| crystal | space group | functional | result |
|---|---|---|---|
| ScCoIr2B2 | Cmmm | r²SCAN | Sc 3d orbital occupancy per atom 1.8; barycentre of the filled part of the Sc 3d band referenced to the Fermi energy -2.67 eV; Co 3d orbital occupancy per atom 7.9; barycentre of the filled part of the Co 3d band referenced to the Fermi energy -2.09 eV; Ir 5d orbital occupancy per atom 7.8; barycentre of the filled part of the Ir 5d band referenced to the Fermi energy -4.00 eV |
| SrRhCu2Ga4 | R-3m | r²SCAN | Ga 4p orbital occupancy per atom 2.4; barycentre of the filled part of the Ga 4p band referenced to the Fermi energy -3.37 eV |
| PdAlCrO6 | P42nm | r²SCAN | Pd 4d orbital occupancy per atom 7.8; palladium 4d band centre (filled states only, valence band top at zero) -4.14 eV; Al 3p orbital occupancy per atom 0.6; aluminum 3p band centre (filled states only, valence band top at zero) -4.71 eV; Cr 3d orbital occupancy per atom 3.9; chromium 3d band centre (filled states only, valence band top at zero) -3.55 eV |
| Y2Ir3AlSi4 | P-4m2 | r²SCAN | Y 4d orbital occupancy per atom 2.1; barycentre of the filled part of the Y 4d band referenced to the Fermi energy -2.84 eV; Ir 5d orbital occupancy per atom 8.2; barycentre of the filled part of the Ir 5d band referenced to the Fermi energy -3.40 eV; Al 3p orbital occupancy per atom 2.2; barycentre of the filled part of the Al 3p band referenced to the Fermi energy -4.68 eV |
| cubic YHO | F-43m | r²SCAN | Y 4d orbital occupancy per atom 1.4; yttrium 4d band centre (filled states only, valence band top at zero) -2.44 eV; O 2p orbital occupancy per atom 4.9; oxygen 2p band centre (filled states only, valence band top at zero) -2.21 eV; H 1s orbital occupancy per atom 1.3; hydrogen 1s band centre (filled states only, valence band top at zero) -1.79 eV |
| HfCu3Zn | P21/m | r²SCAN | Hf 5d orbital occupancy per atom 3.4; barycentre of the filled part of the Hf 5d band referenced to the Fermi energy -2.54 eV; Cu 3d orbital occupancy per atom 9.7; barycentre of the filled part of the Cu 3d band referenced to the Fermi energy -3.50 eV; Zn 3d orbital occupancy per atom 10; barycentre of the filled part of the Zn 3d band referenced to the Fermi energy -7.56 eV |
| Pt7Ag4 | Cm | r²SCAN | Pt 5d orbital occupancy per atom 9.0; barycentre of the filled part of the Pt 5d band referenced to the Fermi energy -2.91 eV; Ag 4d orbital occupancy per atom 9.8; barycentre of the filled part of the Ag 4d band referenced to the Fermi energy -4.36 eV |
| Sc2RuPtGa4 | Amm2 | r²SCAN | Ga 4s orbital occupancy per atom 1.1; barycentre of the filled part of the Ga 4s band referenced to the Fermi energy -6.93 eV; Ga 4p orbital occupancy per atom 2.3; barycentre of the filled part of the Ga 4p band referenced to the Fermi energy -3.32 eV |
| NbTe3 | Cmcm | r²SCAN+rVV10 | Nb 4d orbital occupancy per atom 4.2; barycentre of the filled part of the Nb 4d band referenced to the Fermi energy -3.03 eV; Te 5s orbital occupancy per atom 1.8; barycentre of the filled part of the Te 5s band referenced to the Fermi energy -11.87 eV; Te 5p orbital occupancy per atom 4.1; barycentre of the filled part of the Te 5p band referenced to the Fermi energy -3.59 eV |
| Zn2In2O5 | P63/mmc | r²SCAN | Zn 3d orbital occupancy per atom 9.9; zinc 3d band centre (filled states only, valence band top at zero) -4.13 eV; In 5s orbital occupancy per atom 0.5; indium 5s band centre (filled states only, valence band top at zero) -4.84 eV; In 5p orbital occupancy per atom 0.7; indium 5p band centre (filled states only, valence band top at zero) -3.22 eV |
| UOs2 | P63/mmc | r²SCAN | U 6d orbital occupancy per atom 2.9; barycentre of the filled part of the U 6d band referenced to the Fermi energy -3.17 eV; U 5f orbital occupancy per atom 2.9; barycentre of the filled part of the U 5f band referenced to the Fermi energy -0.90 eV; Os 5d orbital occupancy per atom 6.8; barycentre of the filled part of the Os 5d band referenced to the Fermi energy -3.11 eV |
| Ra2LaPaO6 | Fm-3m | r²SCAN | Pa 5f orbital occupancy per atom 1.6; protactinium 5f band centre (filled states only, valence band top at zero) -1.52 eV; O 2p orbital occupancy per atom 4.9; oxygen 2p band centre (filled states only, valence band top at zero) -1.69 eV |
| La2V2N5 | P1 | r²SCAN | N 2p orbital occupancy per atom 4.0; nitrogen 2p band centre (filled states only, valence band top at zero) -3.52 eV |
| MgHfB4 | P6/mmm | r²SCAN | Hf 5d orbital occupancy per atom 2.9; barycentre of the filled part of the Hf 5d band referenced to the Fermi energy -4.06 eV; B 2p orbital occupancy per atom 2.7; barycentre of the filled part of the B 2p band referenced to the Fermi energy -4.45 eV |
| Na3USn2S6 | C2/m | r²SCAN | S 3p orbital occupancy per atom 4.7; sulfur 3p band centre (filled states only, valence band top at zero) -2.64 eV |
| Mg2FeRh4Sn | P4/mmm | r²SCAN | Fe 3d orbital occupancy per atom 6.3; barycentre of the filled part of the Fe 3d band referenced to the Fermi energy -3.91 eV; Rh 4d orbital occupancy per atom 8.6; barycentre of the filled part of the Rh 4d band referenced to the Fermi energy -2.49 eV; Sn 5s orbital occupancy per atom 1.4; barycentre of the filled part of the Sn 5s band referenced to the Fermi energy -8.60 eV |
| Zn6Ga12Sn | R-3m | r²SCAN | Sn 5s orbital occupancy per atom 1.3; barycentre of the filled part of the Sn 5s band referenced to the Fermi energy -7.23 eV; Sn 5p orbital occupancy per atom 2.5; barycentre of the filled part of the Sn 5p band referenced to the Fermi energy -3.15 eV |
| C18H32CdN6O6S2 | P-1 | r²SCAN+rVV10 | C 2p orbital occupancy per atom 2.9; carbon 2p band centre (filled states only, valence band top at zero) -5.04 eV; O 2p orbital occupancy per atom 4.9; oxygen 2p band centre (filled states only, valence band top at zero) -3.15 eV; S 3p orbital occupancy per atom 1.5; sulfur 3p band centre (filled states only, valence band top at zero) -6.89 eV |
| Hf3PtCu2Zn3 | P-62m | r²SCAN | Hf 5d orbital occupancy per atom 3.3; barycentre of the filled part of the Hf 5d band referenced to the Fermi energy -2.29 eV; Pt 5d orbital occupancy per atom 9.1; barycentre of the filled part of the Pt 5d band referenced to the Fermi energy -3.83 eV; Cu 3d orbital occupancy per atom 9.6; barycentre of the filled part of the Cu 3d band referenced to the Fermi energy -3.71 eV |
| ScHfInGa | P4mm | r²SCAN | In 5p orbital occupancy per atom 2.3; barycentre of the filled part of the In 5p band referenced to the Fermi energy -2.93 eV; Ga 4s orbital occupancy per atom 1.1; barycentre of the filled part of the Ga 4s band referenced to the Fermi energy -6.72 eV; Ga 4p orbital occupancy per atom 2.3; barycentre of the filled part of the Ga 4p band referenced to the Fermi energy -2.80 eV |
| Sc2Mg2Tc | I4/mmm | r²SCAN | Sc 3d orbital occupancy per atom 1.9; barycentre of the filled part of the Sc 3d band referenced to the Fermi energy -1.33 eV; Tc 4d orbital occupancy per atom 6.5; barycentre of the filled part of the Tc 4d band referenced to the Fermi energy -1.38 eV |
| Ca2Ag3InSn4 | P-4m2 | r²SCAN | Sn 5s orbital occupancy per atom 1.5; barycentre of the filled part of the Sn 5s band referenced to the Fermi energy -7.53 eV; Sn 5p orbital occupancy per atom 3.3; barycentre of the filled part of the Sn 5p band referenced to the Fermi energy -2.85 eV |
| Ti2Ni2Cu2InGa | P-4m2 | r²SCAN | Ga 4p orbital occupancy per atom 2.9; barycentre of the filled part of the Ga 4p band referenced to the Fermi energy -3.50 eV |
| LaSc3Pt2 | Pmc21 | r²SCAN | Pt 5d orbital occupancy per atom 8.9; barycentre of the filled part of the Pt 5d band referenced to the Fermi energy -3.80 eV |